Computed values

reaction Al(N(CH3)2)2(acac)* → Al(N(CH3)2)(acac)* + N(CH3)2* on Al/Cu-terminated θ-CuAl2(101), acac: acetylacetonate by harmonic transition-state theory on r²SCAN+rVV10//rev-vdW-DF2 (remark: the same calculation in rev-vdW-DF2 missed its lab check on barriers) → log10 kf(200 °C) in s⁻¹ 11.5, log10 kf(300 °C) in s⁻¹ 11.8, log10 kf(400 °C) in s⁻¹ 12.0, log10 of the reverse rate constant in s⁻¹ at 300 °C, per site at unit coverages 8.9, log10 of the reaction probability per incident gas molecule at 300 °C 0.0
dissociation of adsorbed SiH4 into adsorbed SiH3 and H on Cl-precovered Rh(211) (5.6 Cl atoms per nm²), 1.07 nm² cell by harmonic transition-state theory on r²SCAN+rVV10//rev-vdW-DF2 (remark: the same calculation in rev-vdW-DF2 missed its lab check on clean surfaces' barriers; an adsorbed state may be short-lived; only a state on top of the layer, and a chemisorbed one may have been missed; it may split as it lands; no saddle, as the path falls straight to the products; the slab's lower magnetic state isn't used) → log10 kf(200 °C) in s⁻¹ 12.7, log10 kf(300 °C) in s⁻¹ 12.4, log10 kf(400 °C) in s⁻¹ 12.2
the reaction C2H6* → C2H5* + H* on Al-terminated Ni2Al3(10-11) by harmonic transition-state theory on r²SCAN+rVV10//rev-vdW-DF2 (remark: the same calculation in rev-vdW-DF2 missed its lab check on barriers) → log10 kf(200 °C) in s⁻¹ 0.8, log10 kf(300 °C) in s⁻¹ 2.6, log10 kf(400 °C) in s⁻¹ 3.8, log10 of the reverse rate constant in s⁻¹ at 300 °C, per site at unit coverages -1.2, log10 of the reaction probability per incident gas molecule at 300 °C -9.2
the reaction Al(C2H5)3* → Al(C2H5)2* + C2H5* on Al-terminated RuAl(100) precovered with 7.4 CO per nm², 1.07 nm² cell by harmonic transition-state theory on r²SCAN+rVV10//rev-vdW-DF2 (remark: the same calculation in rev-vdW-DF2 missed its lab check on clean surfaces' barriers; the layer rearranges into a lower form than its reference; the barrier may be too high, as the path starts above the reactants' lowest state; the surface itself rearranges; the layer rearranges into a higher form than its reference, and a lower one may exist; an earlier saddle may be higher; may be too fast, as any rise to the separated fragments isn't counted) → log10 kf(200 °C) in s⁻¹ 5.7, log10 kf(300 °C) in s⁻¹ 6.9, log10 kf(400 °C) in s⁻¹ 7.7
surface reaction SiClI3_ads → SiClI2_ads + I_ads on CoSi2(110), Co/Si termination by harmonic transition-state theory on rev-vdW-DF2 (remark: this method missed its lab check on barriers) → log10 kf(200 °C) in s⁻¹ 12.3, log10 kf(300 °C) in s⁻¹ 12.4, log10 kf(400 °C) in s⁻¹ 12.5, log10 of the reverse rate constant in s⁻¹ at 300 °C, per site at unit coverages -1.0, log10 of the reaction probability per incident gas molecule at 300 °C 0.0
reaction Ru(C6H6)(chd)* + O* → Ru(cyclo[CH2CHCHCHCHCH])(C6H6)* + OH* on Ru(10-11), chd: 1,3-cyclohexadiene by harmonic transition-state theory on RPBE//rev-vdW-DF2 → log10 of the forward reaction rate per site in s⁻¹ at unit coverages and 200 °C -12.9, log10 of the forward reaction rate per site in s⁻¹ at unit coverages and 300 °C -8.2, log10 of the forward reaction rate per site in s⁻¹ at unit coverages and 400 °C -4.9
reaction TiF4* → TiF3* + F* on Al-terminated γ-TiAl(110) precovered with 6.6 C2H5 per nm², 1.37 nm² cell by harmonic transition-state theory on r²SCAN+rVV10//rev-vdW-DF2 (remark: the same calculation in rev-vdW-DF2 missed its lab check on clean surfaces' barriers; the surface itself rearranges; the layer rearranges into a higher form than its reference, and a lower one may exist; may include a further rebuilding of the surface; the slab's lower magnetic state isn't used; may be too fast, as any rise to the separated fragments isn't counted) → log10 kf(200 °C) in s⁻¹ 10.5, log10 kf(300 °C) in s⁻¹ 10.9, log10 kf(400 °C) in s⁻¹ 11.2
reaction Ni(Me-amd)2* + H* → Ni(Me-amd)* + HMe-amd* on Al/Ni-terminated NiAl(110) precovered with 11.0 H per nm², 1.64 nm² cell, HMe-amd: N,N'-dimethylacetamidine, Me-amd: N,N'-dimethylacetamidinate by harmonic transition-state theory on rev-vdW-DF2 (remark: this method missed its lab check on clean surfaces' barriers; the barrier may be far too high, as the path may not begin at the reactant's lowest pose; the surface itself rearranges; the layer rearranges into a higher form than its reference, and a lower one may exist; the path's real top is probably higher; the barrier may be too low, as DFT didn't follow the whole path; a lower path may have been missed; only an estimate, as no saddle converged; may be too fast, as any rise to the separated fragments isn't counted) → log10 of the forward reaction rate per site in s⁻¹ at unit coverages and 200 °C -13.5, log10 of the forward reaction rate per site in s⁻¹ at unit coverages and 300 °C -8.7, log10 of the forward reaction rate per site in s⁻¹ at unit coverages and 400 °C -5.4
the reaction Sc(MeCp)3* + H* → Sc(MeCp)2* + MeCpH* on Sc/Si-terminated ScSi(010) (axes c < a < b), MeCpH: 1-methylcyclopentadiene by harmonic transition-state theory on optB88-vdW//rev-vdW-DF2 (remark: the same calculation in rev-vdW-DF2 missed its lab check on barriers; an adsorbed state has a lower form, perhaps behind a barrier; the saddle is only one stage's, and another may be higher; DFT didn't follow the whole path) → log10 of the forward reaction rate per site in s⁻¹ at unit coverages and 200 °C 0.6, log10 of the forward reaction rate per site in s⁻¹ at unit coverages and 300 °C 2.8, log10 of the forward reaction rate per site in s⁻¹ at unit coverages and 400 °C 4.3
reaction Ir(hfac)(CO)2* → Ir(CO)2* + hfac* on Ir(111) precovered with 11.2 Al per nm², 1.61 nm² cell, hfac: hexafluoroacetylacetonate by harmonic transition-state theory on rev-vdW-DF2 (remark: this method missed its lab check on clean surfaces' barriers; the surface itself rearranges; it may split as it lands; the search may have missed a lower arrangement of the layer; the saddle is mainly another motion than the bond's breaking; may be too fast, as any rise to the separated fragments isn't counted; further bonds break past the saddle) → log10 kf(200 °C) in s⁻¹ 11.0, log10 kf(300 °C) in s⁻¹ 11.3, log10 kf(400 °C) in s⁻¹ 11.5
N2H4* dissociating into NH2NH* and H* on Mo (110) precovered with 1.1 methylbenzene per square nanometre, 1.75 nm² cell by harmonic transition-state theory on RPBE//rev-vdW-DF2 → log10 kf(200 °C) in s⁻¹ 8.1, log10 kf(300 °C) in s⁻¹ 8.9, log10 kf(400 °C) in s⁻¹ 9.5, log10 of the reverse rate constant in s⁻¹ at 300 °C, per site at unit coverages -2.5
reaction Pt(CH3)2(CO)2* → Pt(CH3)2(CO)* + CO* on Si-terminated PtSi(011) (axes b < a < c) precovered with 5.7 Cl per nm², 1.58 nm² cell by harmonic transition-state theory on rev-vdW-DF2 (remark: this method missed its lab check on clean surfaces' barriers; the surface itself rearranges; may be too fast, as any rise to the separated fragments isn't counted) → log10 kf(200 °C) in s⁻¹ 0.4, log10 kf(300 °C) in s⁻¹ 2.7, log10 kf(400 °C) in s⁻¹ 4.3
reaction Ni(CH2CHCH2)(Cp)* → Ni(Cp)* + CH2CHCH2* on Ni-terminated δ-Ni2Si(100) (axes b < a < c) precovered with 13.4 Si per nm², 1.05 nm² cell by harmonic transition-state theory on RPBE//rev-vdW-DF2 (remark: the surface itself rearranges; may be too fast, as any rise to the separated fragments isn't counted) → log10 kf(200 °C) in s⁻¹ 13.0, log10 kf(300 °C) in s⁻¹ 13.1, log10 kf(400 °C) in s⁻¹ 13.1, log10 of the reaction probability per incident gas molecule at 300 °C 0.0
AlH3Cl(ads) → AlH2Cl(ads) + H(ads) on Al/Cu-terminated η2-CuAl(001) in the b < c < a axis setting by harmonic transition-state theory on RPBE//rev-vdW-DF2 → log10 kf(200 °C) in s⁻¹ 6.4, log10 kf(300 °C) in s⁻¹ 7.5, log10 kf(400 °C) in s⁻¹ 8.3, log10 of the reverse rate constant in s⁻¹ at 300 °C, per site at unit coverages 8.7
reaction SiCl4* → SiCl3* + Cl* on Si-terminated IrSi(011) (axes b < a < c) precovered with 2.5 CH2CHCH2 per nm², 1.57 nm² cell by harmonic transition-state theory on rev-vdW-DF2 (remark: this method missed its lab check on clean surfaces' barriers; the barrier may be too high, as the path starts above the reactants' lowest state; may be too fast, as any rise to the separated fragments isn't counted) → log10 kf(200 °C) in s⁻¹ -1.3, log10 kf(300 °C) in s⁻¹ 1.1, log10 kf(400 °C) in s⁻¹ 2.8, log10 of the unblocked reaction probability per gas-surface encounter at 300 °C (no blocking by the layer) -11.7
elementary step cyclo[CH(SiH3)CHCHCHCH]* → cyclo[CH(SiH2)CHCHCHCH]* + H* on tetragonal MoSi2(110) with mixed Mo/Si termination by harmonic transition-state theory on rev-vdW-DF2 (remark: this method missed its lab check on barriers; an earlier saddle may be higher) → log10 kf(200 °C) in s⁻¹ 12.0, log10 kf(300 °C) in s⁻¹ 12.4, log10 kf(400 °C) in s⁻¹ 12.6, log10 of the reverse rate constant in s⁻¹ at 300 °C, per site at unit coverages 10.8, log10 of the reaction probability per incident gas molecule at 300 °C 0.0
the reaction CH3CN* → CH2CN* + H* on Al/Co-terminated CoAl(110) precovered with 14.3 Al per nm², 0.91 nm² cell by harmonic transition-state theory on RPBE//rev-vdW-DF2 → log10 kf(200 °C) in s⁻¹ 3.0, log10 kf(300 °C) in s⁻¹ 4.7, log10 kf(400 °C) in s⁻¹ 5.9, log10 of the reverse rate constant in s⁻¹ at 300 °C, per site at unit coverages -3.6, log10 of the reaction probability per incident gas molecule at 300 °C -8.0
SiHCl3* dissociating to SiCl3* + H* on Ni/Si-terminated NiSi(111) at 0.6 iPr-dad/nm², 1.54 nm² cell, iPr-dad: 1,4-diisopropyl-1,4-diazabutadiene by harmonic transition-state theory on optB88-vdW//rev-vdW-DF2 (remark: the same calculation in rev-vdW-DF2 missed its lab check on clean surfaces' barriers; may be too fast, as any rise to the separated fragments isn't counted) → log10 kf(200 °C) in s⁻¹ 8.7, log10 kf(300 °C) in s⁻¹ 9.2, log10 kf(400 °C) in s⁻¹ 9.6, log10 of the unblocked reaction probability per gas-surface encounter at 300 °C (no blocking by the layer) -1.3
H2* dissociation to 2 H* on TaSi2(10-12) (Si-terminated, 9.2 Cl/nm² precoverage), 1.53 nm² cell by harmonic transition-state theory on RPBE//rev-vdW-DF2 (remark: the surface itself rearranges; the layer rearranges into a lower form than its reference; the layer has a lower arrangement that the search missed; counts from the reactant's rearranged layer; the top may be too high, as its layer is in a higher form than the reactant's; may include a further rebuilding of the surface; the layer is metastable; getting through the layer probably has a higher barrier) → log10 kf(200 °C) in s⁻¹ 2.5, log10 kf(300 °C) in s⁻¹ 3.6, log10 kf(400 °C) in s⁻¹ 4.5
reaction Pt(MeCp)(CH3)* → Pt(CH3)* + (MeCp)* on Pt(111) by harmonic transition-state theory on rev-vdW-DF2 (remark: this method missed its lab check on barriers; an adsorbate's ring lies on the surface, and has nearly left its metal) → log10 kf(200 °C) in s⁻¹ 8.3, log10 kf(300 °C) in s⁻¹ 9.2, log10 kf(400 °C) in s⁻¹ 9.9
Al(CH3)3* → Al(CH3)2* + CH3* on I-precovered (5.2 nm⁻²) Al/Sc-terminated Al3Sc(111), 1.16 nm² cell by harmonic transition-state theory on RPBE//rev-vdW-DF2 (remark: the layer rearranges into a higher form than its reference, and a lower one may exist; the reactant is unbound in this method, so this means little) → log10 kf(200 °C) in s⁻¹ -1.1, log10 kf(300 °C) in s⁻¹ 1.0, log10 kf(400 °C) in s⁻¹ 2.5
reaction Hf(N(CH3)2)2Cp(NH)* + H* → Hf(N(CH3)2)Cp(NH)* + HN(CH3)2* on Hf/N-terminated HfN(100) by harmonic transition-state theory on optB88-vdW//rev-vdW-DF2 (remark: the same calculation in rev-vdW-DF2 missed its lab check on barriers; the barrier may be far too high, as the path may not begin at the reactant's lowest pose) → log10 of the forward reaction rate per site in s⁻¹ at unit coverages and 200 °C -8.8, log10 of the forward reaction rate per site in s⁻¹ at unit coverages and 300 °C -4.9, log10 of the forward reaction rate per site in s⁻¹ at unit coverages and 400 °C -2.2, log10 of the reverse rate constant in s⁻¹ at 300 °C, per site at unit coverages -1.5
Langmuir–Hinshelwood step NiCl2* + Si(CH3)3* → NiCl* + SiCl(CH3)3* on Ni(111) by harmonic transition-state theory on rev-vdW-DF2 (remark: this method missed its lab check on barriers; only an estimate, as no saddle converged) → log10 of the forward reaction rate per site in s⁻¹ at unit coverages and 200 °C -5.0, log10 of the forward reaction rate per site in s⁻¹ at unit coverages and 300 °C -2.0, log10 of the forward reaction rate per site in s⁻¹ at unit coverages and 400 °C 0.0, log10 of the reverse rate constant in s⁻¹ at 300 °C, per site at unit coverages 5.6
conversion of Mo(OH)Cl4* and H* to MoCl4* and H2O* on the mixed Mo–N termination of β-Mo2N(001) by harmonic transition-state theory on rev-vdW-DF2 (remark: this method missed its lab check on barriers; only an estimate, as no saddle converged) → log10 of the forward reaction rate per site in s⁻¹ at unit coverages and 200 °C -4.6, log10 of the forward reaction rate per site in s⁻¹ at unit coverages and 300 °C -1.3, log10 of the forward reaction rate per site in s⁻¹ at unit coverages and 400 °C 1.0, log10 of the reverse rate constant in s⁻¹ at 300 °C, per site at unit coverages 2.2